DFT results

Compound & Symmetry & Case & Method & Remark & a$_{iso}$(⁷³Ge) [MHz] & ⁷³Ge axial hyperfine parameter b (defined by A∥ = a + 2b) [MHz] \\
\hline
rutile GeO2 & P42/mnm & N on O's site next to N on O's site, charge +1, spin 1/2, about C1 symmetry, nucleus: Ge with 4 O at 1.78 to 1.91 Å and 2 N at 1.92 Å, 1.92 Å from the atom with the most spin & r2SCAN on HSE06 geometries & this charge is never the stable one; the isotropic part lacks core polarization & 15.6 & -0.63 \\
diamond-cubic germanium & Fd$\bar{3}$m & H$_\text{i}$–Va$_\text{Ge}$ pair, at the measured lattice, charge 0, spin 1/2, about Cs symmetry, nucleus: Ge with 4 Ge at 2.45 Å, 4.14 Å from the atom with the most spin & HSE06 & probably depends on the cell's size; sensitive to the k-mesh; rough, as it's sensitive to the k-mesh; the isotropic part lacks core polarization & -6.49 & -2.08 \\
zinc-blende SiGe & - & Ag$_\text{Si}$ center, an ordered alloy, charge 0, spin 1/2, about Cs symmetry, nucleus: Ge with 3 Si at 2.35 to 2.40 Å and 1 Ag at 2.51 Å, 4.02 Å from the atom with the most spin & r2SCAN on HSE06 geometries & not the lowest state that a search found; not HSE06's ground state; may be spin-contaminated; sensitive to the k-mesh; rough, as it's sensitive to the k-mesh; the isotropic part lacks core polarization & 40.5 & 12.2 \\
magnesium oxide & Fm$\bar{3}$m & Ge$_\text{Mg}$ center, charge +1, spin 1/2, about Oh symmetry, nucleus: Ge with 6 O at 2.07 to 2.11 Å, part of the defect and with the most spin & DD-PBE0 on HSE06 geometries & this charge is never the stable one; the isotropic part lacks core polarization & -1570 & 0.00 \\
monoclinic zirconia & P2$_{1}$/c & Nb$_\text{Zr}$–Ge$_\text{Zr}$ pair, charge 0, spin 1/2, about C1 symmetry, nucleus: Ge with 3 O at 1.84 to 1.86 Å, part of the defect and with the most spin & r2SCAN on HSE06 geometries & this charge is never the stable one; the isotropic part lacks core polarization & -1010 & -15.2 \\
C & Fd-3m & Ge on C's site next to Mg on C's site, charge +1, spin 1/2, about Cs symmetry, nucleus: Ge with 4 C at 1.85 to 2.35 Å and 1 Mg at 2.25 Å, part of the defect, 2.45 Å from the atom with the most spin & PBEsol on HSE06 geometries & the isotropic part lacks core polarization & 9.27 & 0.72 \\
α-alumina & - & Hf$_\text{Al}$–Ge$_\text{Al}$ pair, charge -1, spin 1/2, about C3 symmetry, nucleus: Ge with 3 O at 2.01 Å, part of the defect and with the most spin & PBEsol on HSE06 geometries & the isotropic part lacks core polarization & -153 & -28.7 \\
cubic yttrium oxide & Ia$\bar{3}$ & Ge$_\text{Y}$–Ca$_\text{Y}$ pair, charge +1, spin 1/2, on the Y site with 6 O at a mean 2.28 Å and the Y site with 6 O at a mean 2.28 Å, about C1 symmetry, nucleus: Ge with 4 O at 1.79 to 1.82 Å, part of the defect, 2.93 Å from the atom with the most spin & HSE06 & the isotropic part lacks core polarization & 0.98 & 0.04 \\
wurtzite aluminum nitride & P6$_{3}$mc & Zr$_\text{Al}$–Ge$_\text{Al}$ pair, charge -1, spin 1/2, about Cs symmetry, nucleus: Ge with 3 N at 1.98 to 2.00 Å and 1 Zr at 2.60 Å, part of the defect, 2.6 Å from the atom with the most spin & PBEsol on HSE06 geometries & the isotropic part lacks core polarization & 49.0 & -4.01 \\
beta-Ga2O3 & C2/m & Ge on Ga's site next to Ti on Ga's site, charge +1, spin 1/2, on the Ga site with 4 O at a mean 1.84 Å and the Ga site with 6 O at a mean 2.00 Å, about C1 symmetry, nucleus: Ge with 4 O at 1.75 to 1.77 Å, part of the defect, 3.34 Å from the atom with the most spin & HSE06 & rough, as it's sensitive to the k-mesh; the isotropic part lacks core polarization & -9.64 & -0.26 \\
α-quartz SiO2 & P3221 & Ge on Si's site next to interstitial Cu, charge 0, spin 1/2, about C1 symmetry, nucleus: Ge with 4 O at 1.76 to 2.09 Å and 1 Cu at 2.33 Å, part of the defect, 2.33 Å from the atom with the most spin & HSE06 & this charge is never the stable one; the isotropic part lacks core polarization & -439 & -10.4 \\
wurtzite GaN & P63mc & Cd on Ga's site next to Ge on Ga's site, charge +1, spin 1/2, about C1 symmetry, nucleus: Ge with 4 N at 1.83 to 1.89 Å, part of the defect, 3.92 Å from the atom with the most spin & HSE06 & the isotropic part lacks core polarization & 0.84 & -0.03 \\